Relaxed structures from a DFT study of these cases:
- the reaction Mg(CNCH3)* + CNCH3(g) → Mg(CNCH3)2* at a top Mg atom (originally bonded to 5 Cl) on MgCl2(10-14)
- the reaction Mg(CNCH3)2* + 2 Cl* → Mg vacancy + MgCl2(CNCH3)2(g) at a top Mg atom (originally bonded to 5 Cl) on MgCl2(10-14)
- the reaction Mg* + 2 Cl* → Mg vacancy + MgCl2(g) at a top Mg atom (originally bonded to 5 Cl) on MgCl2(10-14)
- the reaction Mg* + 2 Cl* + 2 CNCH3(g) → Mg vacancy + MgCl2(CNCH3)2(g) at a top Mg atom (originally bonded to 5 Cl) on MgCl2(10-14)
- the etch reaction MgCl2(s) + 2 CNCH3(g) → MgCl2(CNCH3)2(g) of bulk MgCl2 (R-3m)
- a top Mg atom (originally bonded to 5 Cl) carrying 1 CNCH3 on MgCl2(10-14)
- a top Mg atom (originally bonded to 5 Cl) carrying 2 CNCH3 on MgCl2(10-14)

They can include metastable forms and reference structures, such as a clean host or a free molecule. Learned potentials proposed many of the starting structures, and made any amorphous part.

A slab (4 C, 48 Cl, 6 H, 24 Mg and 2 N atoms), relaxed in r2SCAN+rVV10 with the first 18 atoms held:
84
Lattice="13.0282 0 0 -5.1109 11.9838 0 0 0 27.5" pbc="T T F"
Cl 9.892 1.832 6.002
Cl 6.869 3.83 6.003
Cl 3.846 5.826 6.003
Cl 0.823 7.823 6.002
Cl -2.2 9.82 6
Cl 7.805 11.818 6
Cl 5.068 1.102 6.438
Cl 2.045 3.099 6.439
Cl -0.978 5.096 6.438
Cl 9.027 7.093 6.437
Cl 6.004 9.091 6.437
Cl 2.981 11.088 6.437
Mg 7.574 1.609 6.532
Mg 4.551 3.606 6.533
Mg 1.528 5.603 6.533
Mg -1.496 7.6 6.531
Mg 8.51 9.597 6.531
Mg 5.486 11.595 6.531
Cl 2.524 0.512 8.949
Mg 4.973 0.954 8.915
Mg 1.934 2.934 8.918
Mg -1.108 4.91 8.931
Mg 8.911 6.908 8.931
Cl 3.437 8.518 8.948
Mg 5.895 8.924 8.912
Cl 0.425 10.508 8.931
Mg 2.881 10.941 8.911
Cl 7.438 1.408 8.965
Cl -0.524 2.495 8.983
Cl 4.416 3.394 8.962
Cl 9.467 4.482 9.026
Cl 1.373 5.376 8.957
Cl 6.464 6.494 8.994
Cl -1.648 7.364 8.956
Cl 8.365 9.37 8.951
Cl 5.345 11.389 8.955
Cl 4.909 0.82 11.436
Cl 1.888 2.827 11.423
Cl -1.153 4.819 11.45
Cl 3.922 6 11.43
Cl 8.862 6.849 11.449
Cl 0.898 7.938 11.389
Cl 5.822 8.868 11.408
Cl -2.115 9.928 11.39
Mg 0.347 10.378 11.418
Cl 2.786 10.838 11.427
Cl 7.927 11.921 11.416
Mg 2.458 0.413 11.451
Mg -0.58 2.396 11.502
Mg 6.408 6.429 11.516
Mg 3.379 8.428 11.456
Cl 10 1.944 11.628
Mg 9.394 4.381 11.566
Cl 6.951 4.027 11.75
Mg 3.771 5.811 13.846
Mg 0.741 7.673 13.798
Mg -2.267 9.654 13.793
Mg 7.789 11.679 13.829
Cl 2.393 0.187 13.946
Cl 3.183 8.29 13.948
Cl 0.223 10.182 13.923
Cl -0.503 2.191 13.977
Cl 9.368 4.286 14.028
Cl 6.187 6.595 14.008
Mg 10.016 1.761 14.158
Cl 4.548 3.612 14.224
Cl 5.5 11.404 14.331
Mg 6.884 4.304 14.436
Cl 1.47 5.494 14.4
Cl -1.561 7.45 14.368
Cl 8.484 9.466 14.404
C 7.838 1.295 14.525
N 6.837 1.091 15.067
H 4.802 0.877 15.183
C 5.667 0.917 15.841
C 10.185 2.323 16.325
H 0.645 11.971 16.401
H 5.591 1.777 16.509
Cl 7.064 4.061 16.717
N 10.199 2.868 17.343
C 10.081 3.647 18.514
H 9.093 4.11 18.501
H 10.855 4.413 18.51
H 10.195 3.013 19.392

A slab (4 C, 48 Cl, 6 H, 24 Mg and 2 N atoms), relaxed in r2SCAN+rVV10 with the first 18 atoms held:
84
Lattice="13.0282 0 0 -5.1109 11.9838 0 0 0 27.5" pbc="T T F"
Cl 9.892 1.832 6.002
Cl 6.869 3.83 6.003
Cl 3.846 5.826 6.003
Cl 0.823 7.823 6.002
Cl -2.2 9.82 6
Cl 7.805 11.818 6
Cl 5.068 1.102 6.438
Cl 2.045 3.099 6.439
Cl -0.978 5.096 6.438
Cl 9.027 7.093 6.437
Cl 6.004 9.091 6.437
Cl 2.981 11.088 6.437
Mg 7.574 1.609 6.532
Mg 4.551 3.606 6.533
Mg 1.528 5.603 6.533
Mg -1.496 7.6 6.531
Mg 8.51 9.597 6.531
Mg 5.486 11.595 6.531
Cl 2.524 0.506 8.944
Mg 4.971 0.955 8.898
Mg 1.91 2.923 8.928
Cl 6.454 6.517 8.943
Mg 8.918 6.901 8.928
Cl 3.44 8.524 8.938
Mg 5.907 8.943 8.897
Cl 8.375 9.378 8.948
Cl 0.441 10.504 8.939
Mg 2.891 10.952 8.903
Cl 7.449 1.408 8.96
Cl 4.402 3.395 8.95
Mg -1.107 4.901 8.966
Cl 1.364 5.374 8.961
Cl -1.641 7.36 8.96
Cl 5.352 11.4 8.959
Cl -0.545 2.497 9.091
Cl 9.49 4.475 9.091
Mg 2.496 0.433 11.446
Cl 4.933 0.843 11.39
Cl 1.925 2.846 11.424
Cl 6.895 4.043 11.448
Cl 3.885 5.99 11.44
Mg 6.399 6.463 11.447
Cl 8.842 6.885 11.424
Cl 0.912 7.956 11.406
Mg 3.388 8.429 11.427
Cl 5.819 8.865 11.389
Cl -2.064 9.92 11.439
Mg 0.375 10.419 11.428
Cl 2.819 10.843 11.43
Cl -5.036 11.924 11.449
Cl -1.152 4.833 11.537
Mg -0.572 2.398 11.684
Mg 9.411 4.411 11.684
Cl 9.998 1.989 11.964
Mg 0.772 7.748 13.8
Cl 2.574 0.226 13.932
Mg 6.736 3.959 13.869
Mg 3.766 5.841 13.86
Cl 6.178 6.453 13.933
Mg -2.157 9.749 13.859
Mg 7.978 11.747 13.871
Cl 3.234 8.317 13.951
Cl 0.33 10.23 13.956
Cl 7.09 1.62 14.114
Cl -0.223 2.145 14.085
Cl 9.038 4.63 14.086
Cl 5.688 11.156 14.115
Mg 9.342 0.998 14.418
Cl 1.468 5.595 14.527
Cl -1.487 7.534 14.51
Cl 4.46 3.712 14.604
Cl 8.642 9.557 14.61
C 10.264 2.391 15.865
C 3.292 11.559 15.987
N 10.821 3.231 16.429
H -0.461 4.275 16.365
H -1.947 5.25 16.405
N 2.74 10.721 16.565
C -1.455 4.363 16.807
H 2.435 8.717 16.828
H 0.985 9.747 16.962
C 2.047 9.667 17.195
H -1.385 4.425 17.891
H 2.191 9.727 18.273

A slab (4 C, 48 Cl, 6 H, 24 Mg and 2 N atoms), relaxed in r2SCAN+rVV10 with the first 18 atoms held:
84
Lattice="13.0282 0 0 -5.1109 11.9838 0 0 0 27.5" pbc="T T F"
Cl 9.892 1.832 6.002
Cl 6.869 3.83 6.003
Cl 3.846 5.826 6.003
Cl 0.823 7.823 6.002
Cl -2.2 9.82 6
Cl 7.805 11.818 6
Cl 5.068 1.102 6.438
Cl 2.045 3.099 6.439
Cl -0.978 5.096 6.438
Cl 9.027 7.093 6.437
Cl 6.004 9.091 6.437
Cl 2.981 11.088 6.437
Mg 7.574 1.609 6.532
Mg 4.551 3.606 6.533
Mg 1.528 5.603 6.533
Mg -1.496 7.6 6.531
Mg 8.51 9.597 6.531
Mg 5.486 11.595 6.531
Cl 2.525 0.507 8.946
Mg 4.971 0.955 8.899
Mg 1.911 2.924 8.929
Cl 6.454 6.518 8.944
Mg 8.918 6.902 8.928
Cl 3.44 8.523 8.94
Mg 5.907 8.944 8.898
Cl 8.375 9.379 8.948
Cl 0.441 10.505 8.939
Mg 2.89 10.952 8.904
Cl 7.448 1.408 8.96
Cl 4.402 3.396 8.95
Mg -1.106 4.903 8.966
Cl 1.365 5.375 8.961
Cl -1.641 7.362 8.96
Cl 5.352 11.401 8.959
Cl -0.544 2.499 9.091
Cl 9.49 4.477 9.09
Mg 2.497 0.435 11.449
Cl 4.934 0.845 11.392
Cl 1.926 2.848 11.426
Cl 6.896 4.043 11.445
Cl 3.886 5.992 11.44
Mg 6.399 6.464 11.447
Cl 8.842 6.885 11.425
Cl 0.912 7.957 11.41
Mg 3.388 8.431 11.43
Cl 5.82 8.866 11.391
Cl -2.062 9.922 11.443
Mg 0.377 10.421 11.429
Cl 2.819 10.844 11.429
Cl -5.037 11.926 11.448
Cl -1.15 4.837 11.536
Mg -0.572 2.402 11.682
Mg 9.411 4.413 11.68
Cl 10 1.994 11.958
Mg 0.777 7.749 13.805
Cl 2.571 0.228 13.936
Mg 6.738 3.953 13.866
Mg 3.766 5.836 13.86
Cl 6.178 6.449 13.934
Mg -2.156 9.754 13.863
Mg 7.972 11.746 13.868
Cl 3.235 8.315 13.957
Cl 0.333 10.235 13.957
Cl 7.104 1.616 14.11
Cl -0.232 2.144 14.086
Cl 9.04 4.627 14.083
Cl 5.679 11.166 14.114
Mg 9.364 1.033 14.43
Cl 1.467 5.588 14.518
Cl -1.481 7.543 14.527
Cl 4.462 3.704 14.597
Cl 8.637 9.555 14.597
C 10.285 2.428 15.878
C 3.326 11.603 16.022
N 10.838 3.268 16.445
H -0.431 4.294 16.445
H -1.907 5.283 16.381
N 2.778 10.751 16.583
C -1.445 4.403 16.832
H 1.083 9.631 16.806
H 2.623 8.749 16.971
C 2.099 9.677 17.196
H -1.432 4.492 17.916
H 2.068 9.831 18.274

A slab (4 C, 48 Cl, 6 H, 24 Mg and 2 N atoms), relaxed in r2SCAN+rVV10 with the first 18 atoms held:
84
Lattice="13.0282 0 0 -5.1109 11.9838 0 0 0 27.5" pbc="T T F"
Cl 9.892 1.832 6.002
Cl 6.869 3.83 6.003
Cl 3.846 5.826 6.003
Cl 0.823 7.823 6.002
Cl -2.2 9.82 6
Cl 7.805 11.818 6
Cl 5.068 1.102 6.438
Cl 2.045 3.099 6.439
Cl -0.978 5.096 6.438
Cl 9.027 7.093 6.437
Cl 6.004 9.091 6.437
Cl 2.981 11.088 6.437
Mg 7.574 1.609 6.532
Mg 4.551 3.606 6.533
Mg 1.528 5.603 6.533
Mg -1.496 7.6 6.531
Mg 8.51 9.597 6.531
Mg 5.486 11.595 6.531
Cl 2.525 0.506 8.943
Mg 4.971 0.953 8.898
Mg 1.911 2.923 8.927
Cl 4.402 3.395 8.95
Cl 6.453 6.519 8.943
Mg 8.917 6.904 8.927
Cl 3.441 8.523 8.94
Mg 5.907 8.944 8.898
Cl 8.375 9.378 8.949
Cl 0.44 10.506 8.94
Mg 2.891 10.951 8.905
Cl 7.449 1.407 8.96
Mg -1.104 4.904 8.964
Cl 1.366 5.375 8.961
Cl -1.64 7.363 8.959
Cl 5.353 11.399 8.959
Cl -0.543 2.499 9.085
Cl 9.491 4.478 9.085
Mg 2.494 0.431 11.446
Cl 4.93 0.844 11.394
Cl 1.924 2.844 11.424
Cl 6.896 4.039 11.435
Cl 3.884 5.991 11.435
Mg 6.397 6.46 11.447
Cl 8.841 6.883 11.424
Cl 0.911 7.957 11.409
Mg 3.388 8.432 11.431
Cl 5.821 8.863 11.394
Cl -2.063 9.92 11.434
Mg 0.378 10.421 11.431
Cl 2.819 10.843 11.428
Cl -5.04 11.923 11.435
Cl -1.149 4.836 11.532
Mg -0.573 2.4 11.672
Mg 9.411 4.412 11.67
Cl 10.001 1.995 11.943
Mg 0.773 7.746 13.804
Cl 2.557 0.216 13.933
Mg 6.732 3.936 13.853
Mg 3.762 5.828 13.853
Cl 6.175 6.434 13.933
Mg -2.166 9.742 13.852
Mg 7.96 11.733 13.853
Cl 3.233 8.31 13.958
Cl 0.326 10.23 13.958
Cl 7.118 1.603 14.106
Cl -0.238 2.133 14.076
Cl 9.036 4.612 14.075
Cl 5.66 11.176 14.109
Mg 9.397 1.082 14.435
Cl 1.464 5.584 14.515
Cl -1.488 7.534 14.513
Cl 4.454 3.685 14.57
Cl 8.621 9.537 14.567
C 10.319 2.479 15.875
C 3.374 11.687 16.071
H -1.887 5.329 16.438
N 10.866 3.311 16.46
H -0.408 4.346 16.485
N 2.81 10.836 16.618
C -1.424 4.441 16.87
H 2.515 8.828 16.852
H 1.051 9.841 16.92
C 2.099 9.77 17.208
H -1.414 4.508 17.957
H 2.187 9.823 18.293

A molecule (4 C, 2 Cl, 6 H, 1 Mg and 2 N atoms), relaxed in r2SCAN+rVV10:
15
pbc="F F F"
Mg -0.325 1.723 -0.658
Cl -1.548 1.684 -2.543
Cl 0.622 3.283 0.655
C -1.561 0.505 0.782
N -2.29 -0.004 1.522
C -3.197 -0.604 2.423
H -4.202 -0.554 2.007
H -3.165 -0.073 3.372
H -2.918 -1.645 2.576
C 1.395 0.337 -1.112
N 2.335 -0.259 -1.427
C 3.493 -0.964 -1.824
H 3.589 -1.867 -1.223
H 3.408 -1.232 -2.875
H 4.366 -0.332 -1.675
